DFT results

| Crystal | Symmetry | System | Functional | Remark | Result |
|---|---|---|---|---|---|
| gaseous WCl4(OtBu) | - | name: (tert-butoxo)tetrachlorotungsten | ωB97M-V//ωB97X-D3(BJ) | not checked against measurements | adiabatic ionization energy 7.99 eV |
| hafnium zirconate | Pc | Y–W defect pair (Y_Zr–W_Hf), polar orthorhombic phase, Hf and Zr in alternate (001) planes, charge -1, spin 1, about C1 symmetry, nucleus: O with 1 W at 2.05 Å, 1 Hf at 2.14 Å and 1 Zr at 2.16 Å, 2.05 Å from the atom with the most spin | DFT-HSE06 | - | isotropic ¹⁷O hyperfine coupling a 2.31 MHz; axial ¹⁷O hyperfine coupling b (A∥ = a + 2b) 2.29 MHz; quadrupole coupling eQVzz/h of ¹⁷O 2.82 MHz; field-gradient asymmetry η 0.88; net spin on the atom (in its Voronoi cell) 0.072 electrons; net s spin on the atom (in its PAW sphere) -0.001 electrons |
| H-covered InN(000-1) | - | reaction GaCl(g) + H* → GaHCl* (insertion in a surface bond) at a surface N atom, H on three top atoms in four, 1.30 nm² cell | r2SCAN+rVV10 | not checked against measurements | adsorption energy before reaction (negative if bound) -1.81 eV; reaction energy (from the separated reactants to the product) -0.95 eV |
| pristine Re(0001) | - | ordered monolayer of the amine C12H27N (R-NH2 → RNH2*, R = dodecyl), Γ = 3.81 molecules nm⁻², 1/cell | r2SCAN+rVV10 on rev-vdW-DF2 geometries | this kind of calculation missed its lab check; such changes were mostly too negative | change in work function on coating -2.80 eV |
| tantalum(IV) carbide | Fm3̄m | Cr substituting for Ta (Cr_Ta), Δμ_i ≤ 0 and vacancy E_f ≥ 0 as the only bounds on the rich limits, no limits from other compounds | optB86b-vdW on r2SCAN geometries | not checked against measurements | solution energy (Ta-rich, Cr from bulk Cr) 0.96 eV; solution energy (C-rich, Cr from bulk Cr) 0.37 eV |
| OH/Ir(111) with 3.1 acac nm⁻² preadsorbed | - | 1.61 nm² cell, acac: acetylacetonate | r2SCAN+rVV10//rev-vdW-DF2 | the same calculation in rev-vdW-DF2 missed its lab check on clean surfaces; the layer rearranges into a lower form than its reference; an adsorbed state may be short-lived; the layer has a lower arrangement that the search missed; the search may have missed a lower arrangement of the layer | formation energy (against H2O(g) and H2(g)) 0.10 eV |
| zirconium disilicide | Cmcm | V_Si–S complex, energetically preferred Si site, 8 Si and 4 Zr in the coordination shell of S | RPBE on rescaled r2SCAN geometries | not checked against measurements; includes the vacancy's move to another kind of site | binding energy of interstitial S to the vacancy (positive if they attract, without zero-point energy) 3.53 eV; binding energy of interstitial S to the vacancy (positive if they attract, with zero-point energy from r2SCAN) 3.53 eV |
| amorphous In-Ga-Zn oxide (In:Ga:Zn = 2:1:2) | - | O atom (bonded to 1 In, 1 Ga and 2 Zn; 3.20 Å from the defect) at an O vacancy (charge 0; the missing O was bonded to 2 Ga and 1 Zn; nearest metals Ga at 1.3 Å, Zn at 1.9 Å, Ga at 2.7 Å, Zn at 2.8 Å and In at 3.4 Å) | DFT-r2SCAN | not checked against measurements; a learned potential made the glass; includes a lasting rearrangement of the glass; with the core hole its sign may differ | initial-state O 1s binding-energy shift (relative to its element's mean in the defect-free film) 0.26 eV; initial-state O 1s binding-energy shift (relative to the same atom without the defect) -0.07 eV |
| interstitial O near the interface of monoclinic HfO2(001) on amorphous SiO2 | - | 5.1 Å into the monoclinic HfO2 from interface 2, bonded to 3 Hf + 1 O at charge +2, bonded to 3 Hf at charge -2 | DFT-HSE06 | one site in one model; the defect moves or rebonds away from this site | net spin moment (charge state -1) 1 μB; length of the O atom's shortest bond, to Hf (charge state -1) 2.048 Å; intrinsic atomic orbital (IAO) charge of the O atom (charge state -1) -0.74 e; largest Hirshfeld spin of one atom, on O (charge state -1) 0.51 μB |
| bare, unpassivated (111) Cu₂O | - | surface Cu atom (bonded to 2 H and O, and to Si of the adsorbate; 0.3 Å below the adsorbate-free surface's top heavy atom) beside reacted SiH2(NEt2)2 (split into C8H21N2Si (on Cu and O) and H (on Cu)), surface concentration Γ = 0.81 nm⁻² | r2SCAN on r2SCAN+rVV10 geometries | another termination may be more stable; the surface is metastable, as it has a lower form; includes a rearrangement of the slab; other products may be lower | Bader charge of Cu (ground state) 0.43 e; Bader charge of Cu (with the core hole, counting its charge) 0.98 e |
| SiGe (F-43m) with Mn on 1.56% of the Si sites (3.7×10²⁰ cm⁻³) | - | ordered alloy, periodic array of neutral dopants, at the undoped r2SCAN lattice, no spin-orbit coupling | LAK on r2SCAN geometries | not checked against measurements | energy of the conduction valley at L relative to the band edge (undoped host) 0.451 eV; change on doping in the energy of the conduction valley at L relative to the band edge -0.004 eV |
| a shorted capacitor of wurtzite Al0.67Sc0.33N (0001) between Ti-ended TiN(111) electrodes | - | 8 cation planes thick, ordered alloy with zigzag chains of the rarer cation, rock-salt TiN strained to fit the film, single domain, with Mg in place of all the outermost cations at its top interface, polarized toward the top interface | r2SCAN+rVV10 | not checked against measurements | mean out-of-plane polar cation-anion offset in the bulk 0.50 Å |